r2SCAN+rVV10 predicts that the reaction O-SiH2(NHtBu)* + NH2 → O-SiH(NHtBu)* + NH3 (hydrogen abstraction by a radical; following O-H* + SiH2(NHtBu)2 → O-SiH2(NHtBu)* + tBuNH2; the grafted Si is bonded to one O of the surface) on α-cristobalite SiO2(101) with a single-silanol density of 4.9 nm⁻² (1.63 nm² cell) has a slab HOMO energy vs. vacuum after reaction (any gas-phase product removed) of -4.89 eV, a vacuum-referenced LUMO level of the slab after the step and desorption of any gaseous product of -2.56 eV and a change in outward dipole moment per cell from the pre-reaction to the post-reaction surface (any gaseous product removed) of -0.04 e Å.